Calculated properties

WC predicts that Ag2Au3Sn (P1, no. 1) (remark: doubtful: it includes the strain energy of another functional's geometry) has a formation energy referenced to the R32 phases of Au5Sn and Ag5Sn of -36.81 meV per atom.